{"compound": "TiSi2(001) (Strukturbericht C54, clean surface)", "system": "surface Ti atom (bonded to 8 Si, and to Cl and Ta of the adsorbate; level with the adsorbate-free surface's top heavy atom; one of 2 alike) beside reacted TaCl5 (split into Cl4Ta (on Si and Ti) and Cl (on Ti)), adsorbate coverage of 0.64 per nm²", "method": "RPBE ΔSCF on r2SCAN+rVV10 geometries", "remark": "its lab check passed, but had no case like this; the thin slab distorts; the surface is metastable, as it has a lower form; its calibration, in a metal, may not carry over; other products may be lower", "E_B(Ti 2p3/2) (E_F = 0, calibrated to one experimental line) [eV]": 453.99}
{"compound": "Mo interstitial in a-TiO2", "system": "averaged over the lowest-energy site in each cell", "method": "r2SCAN", "remark": "not checked against measurements; a learned potential made the glass", "(5+/6+) thermodynamic transition level above the valence band edge [eV]": 2.04}
{"compound": "gaseous dmamp", "system": "name: 1-dimethylamino-2-methyl-2-propoxyl radical", "method": "ωB97M-V without VV10//ωB97X-D3(BJ)", "μ [D]": 2.26}
{"compound": "amorphous phase of In-Ga-Zn-O with 1:4:1 cation stoichiometry", "system": "Ga atom (bonded to 4 O; 3.90 Å from the defect) at interstitial H (charge -1; as a hydroxyl; nearest metals Ga at 2.4 Å, Ga at 2.5 Å, In at 2.6 Å, Ga at 2.7 Å and In at 2.9 Å)", "method": "HSE06 on r2SCAN geometries", "remark": "such values missed their lab check; a learned potential made the glass; metals trap two of the electrons, and in HSE06 such forms are almost never as stable as charge +1; includes a lasting rearrangement of the glass", "⁷¹Ga quadrupole coupling C_Q (eQV_zz/h) [MHz]": 22.2}
{"compound": "inward diffusion of B at the Al-terminated Al3Ta(110) surface", "system": "1.4 B atoms/nm², from its most stable site up to 2.15 Å deep to that 2.15 to 5 Å deep", "method": "rev-vdW-DF2 + harmonic transition-state theory", "remark": "not checked against measurements", "lg(k/s⁻¹) at 200 °C": -14.8, "lg(k/s⁻¹) at 300 °C": -9.9, "lg(k/s⁻¹) at 400 °C": -6.5}
{"compound": "WOCl4(ads) → WCl4(ads) + O(ads) on Si-terminated tetragonal WSi2(112)", "method": "harmonic transition-state theory on optB88-vdW//rev-vdW-DF2", "remark": "the same calculation in rev-vdW-DF2 missed its lab check on barriers; the surface itself rearranges; a lower path, on which other bonds change too, may exist; a reactant or product has no intact minimum", "log10(k_1/s⁻¹), forward step, T = 200 °C": 0.8, "log10(k_1/s⁻¹), forward step, T = 300 °C": 2.9, "log10(k_1/s⁻¹), forward step, T = 400 °C": 4.3, "log10 of the reactive sticking coefficient at 300 °C": 0.0}
{"compound": "the gas-phase dissociation Fe(CO)3(NCMe)⁻ → Fe(CO)3⁻ + MeCN", "system": "NCMe: acetonitrile", "method": "ωB97M-V//ωB97X-D3(BJ)", "remark": "not checked against measurements; a ground state's spin is unsure", "energy of dissociation at 0 K [eV]": 0.34}
{"compound": "H3O⁺-assisted cleavage of the Si–N bond of Si(NH2)3-NHSiF3 (a Si3N4 model cluster) by HF in water", "system": "microsolvated by 3 additional H2O, c(preassociated etchant) = 1 mol/L, associative path", "method": "ωB97M-V/SMD//B3LYP-D4", "remark": "this method missed its lab check", "electronic energy of INT3 (adduct) relative to the separated reactants [kJ mol⁻¹]": -172.9, "electronic energy of the fourth transition state relative to the separated reactants (Si-F forms) [kJ/mol]": -143.8, "electronic energy of INT4 (adduct) relative to the separated reactants [kJ mol⁻¹]": -265.4, "electronic energy of the fifth transition state relative to the separated reactants (2 H transfers) [kJ/mol]": -162.7, "E_el(INT5, adduct) − E_el(separated reactants) [kJ mol⁻¹]": -186.8, "electronic energy of the sixth transition state relative to the separated reactants (Si-N breaks) [kJ/mol]": -180.0}
{"compound": "amorphous phase of In-Ga-Zn-O with 4:2:3 cation stoichiometry", "system": "metal atom (of those within 4 Å) whose 1s level changes most at interstitial H (charge +1)", "method": "LAK ΔSCF on r2SCAN geometries", "remark": "not checked against measurements; a learned potential made the glass; some sites aren't minima in HSE06; some sites include a lasting rearrangement of the glass", "In 3d ΔBE spread (1σ over the 9 selected sites that are In) [eV]": 0.32}
{"compound": "bare, unpassivated (10-10) AlN", "system": "surface Al atom (bonded to 3 N, and to Cl of the adsorbate; level with the adsorbate-free surface's top heavy atom; Al-N 1.78 to 1.90 Å, Al-adsorbate Cl 2.36 Å; one of 2 alike) beside intact adsorbed HfCl4, adsorbate coverage of 1.08 per nm²", "method": "HSE06 ΔSCF on r2SCAN+rVV10 geometries", "remark": "its lab check passed, but had no case like this; its calibration, in a metal, may not carry over", "E_B(Al 2p3/2) (adsorbate-free surface E_vac = 0, calibrated to one experimental line) [eV]": 78.00}
{"compound": "low-density amorphous InGaZnO4 (4.75 g/cm³)", "system": "Ga atom (bonded to 4 O; 3.33 Å from the defect) at an O vacancy (charge 0; the missing O was bonded to 2 In, 1 Ga and 1 Zn; nearest metals Zn at 1.8 Å, Ga at 1.9 Å, In at 2.6 Å, In at 2.6 Å and Ga at 3.3 Å)", "method": "LAK on r2SCAN geometries", "remark": "such values missed their lab check; a learned potential made the glass", "⁷¹Ga quadrupole coupling C_Q (eQV_zz/h) [MHz]": -20.9}
{"compound": "orthorhombic NiSi", "space_group": "Pnma", "system": "substitutional S impurity at the Ni site (S_Ni)", "method": "PBEsol", "remark": "not checked against measurements", "hydrostatic strain-induced shift in formation energy at ΔV/V = -1.5% [meV]": 168, "hydrostatic strain-induced shift in formation energy at ΔV/V = +1.5% [meV]": -169, "ΔE_f at +2% biaxial strain in the (001) plane [meV]": -258, "change in defect formation energy at -1% strain under uniaxial stress along [100] [meV]": -7, "change in defect formation energy at +1% strain under uniaxial stress along [100] [meV]": -2}
{"compound": "polar orthorhombic (Pca21) HfO2 with Ba on 3.12% of the cation sites and compensating vacancies on 1.56% of the O sites", "system": "(111) film at -3% biaxial strain, one quasi-random Hf31BaO63 cell, uniform polarization reversal with oxygen crossing the cation planes, through Pbcm", "method": "LDA", "remark": "the same calculation in r2SCAN+rVV10 missed its lab check; real films switch at far lower fields", "E_c (intrinsic, max. path slope, forward) [MV/cm]": 17.9, "intrinsic coercive field from max. dE/dP along the path, backward switching [MV/cm]": 21.7}
{"compound": "amorphous SiO2 with 4.1 OH per nm²", "system": "reaction O-H* + MoOCl4 → O-MoCl4(OH)*, 1.45 nm² cell", "method": "optB88-vdW//r2SCAN+rVV10", "remark": "not checked against measurements; one patch of a glass that a learned potential made; the product is barely a minimum; the slab has a lower form", "final-state energy with products adsorbed, relative to reactants at infinite separation [eV]": -0.20}
{"compound": "β-Si3N4", "system": "substitutional Os impurity at the Si site (Os_Si), total spin moment of 2 μB in the -4 charge state and 1 μB in the -5 charge state, with a metastable structure in the -5 charge state", "method": "r2SCAN", "remark": "one charge is never the lowest (negative U); the spin is unsure; an unsure charge correction; such energies were too low in their lab check", "vertical defect-to-conduction-band transition energy, initial charge -5 [eV]": 1.21, "vertical emission energy for radiative hole capture at charge state -5 [eV]": 3.77}
{"compound": "Co-doped Σ9 (221)[1-10] symmetric tilt grain boundary of fcc Cu", "system": "solute coverage of one atom per 0.77 nm²", "method": "PBEsol", "remark": "only its sign in r2SCAN was checked against measurements", "Δ(2γ_int) per solute atom in the Rice-Wang model, solute at its most stable site on either fracture surface (negative = embrittling) [eV]": 0.07}
{"compound": "Si (Fd-3m) with As on 0.463% of the Si sites (2.3×10²⁰ cm⁻³)", "system": "periodic array of neutral dopants, at the undoped r2SCAN lattice, no spin-orbit coupling", "method": "r2SCAN", "remark": "not checked against measurements", "band velocity at E_F normalised to the undoped value after correction for band folding by the dopant array": 0.97, "unfolded spectral weight at the Fermi level [%]": 96, "As contribution to the band at the Fermi level [%]": 3.0, "contribution of the replaced host atom to the band at the Fermi surface before doping [%]": 0.5}
{"compound": "hydrogenated amorphous silicon carbide (SiC:H) with 42% H (modelled as Si40C44H60)", "system": "one Cl2 molecule", "method": "PBE0-D3(BJ) on r2SCAN+rVV10 geometries", "remark": "not checked against measurements; the glass is a bond-switching model; for the intact gas, which may also react with the glass", "E_sol (most stable site, vs. free gas, < 0 if bound, median of 3 cells) [eV]": -0.17}
{"compound": "Cl-terminated Si(001)-(2×1) with rebonded SB steps", "system": "reaction SiCl2(g) + Cl* → SiCl3* (insertion in a surface bond) at a surface Si atom that is rebonded to a step, 4.73 nm² surface cell", "method": "transition-state theory on HSE06-D3(BJ)//r2SCAN+rVV10 with a ωB97M-V cluster correction", "remark": "not checked against measurements", "log10 of the surface reaction rate constant in s⁻¹, starting from the adsorbed state, at 800 °C": 9.8, "log10 of the surface reaction rate constant in s⁻¹, starting from the adsorbed state, at 1000 °C": 10.3}
{"compound": "gas-phase dissociative electron attachment e⁻ + SnHMe2 → SnHMe + CH3⁻", "method": "ωB97M-V//ωB97X-D3(BJ)", "remark": "not checked against measurements", "E_th (thermochemical, 0 K) [eV]": 1.67}
{"compound": "the gas-phase dissociation Hf(NMe2)2(NEtMe) → Hf(NMe2)2 + NEtMe", "method": "ωB97M-V//ωB97X-D3(BJ)", "remark": "not checked against measurements", "BDE at 0 K [eV]": 3.61}
{"compound": "dissociative electron capture by gaseous SnHI3 to give SnHI2⁻ and atomic iodine", "method": "PBE0-D3(BJ)//ωB97X-D3(BJ)", "remark": "not checked against measurements", "E_th (thermochemical, 0 K) [eV]": -0.78}
{"compound": "amorphous phase of In-Ga-Zn-O with 1:3:2 cation stoichiometry", "system": "Ga atom (bonded to 4 O; 3.94 Å from the defect) at an O vacancy holding one H (charge -1; as H on metal; the missing O was bonded to 1 In and 3 Ga; nearest metals Ga at 1.8 Å, Ga at 2.2 Å, In at 2.2 Å, Ga at 2.4 Å and Ga at 3.0 Å)", "method": "r2SCAN", "remark": "not checked against measurements; a learned potential made the glass; metals trap two of the electrons, and in HSE06 such forms are almost never as stable as charge +1; includes a lasting rearrangement of the glass; without the cell's charged background, about 0.2 eV higher per unit of positive charge; with the core hole its sign may differ", "initial-state contribution to the Ga 1s binding energy shift from the average over Ga atoms in the defect-free film [eV]": 0.19, "initial-state chemical shift of the Ga 1s XPS binding energy from the same atom's defect-free value [eV]": -0.05}
{"compound": "gas-phase dissociative electron attachment e⁻ + ZnEt(NEt2) → Zn(NEt2)⁻ + C2H5", "method": "PBE0-D3(BJ)//ωB97X-D3(BJ)", "remark": "not checked against measurements", "E_th (thermochemical, 0 K) [eV]": 1.64}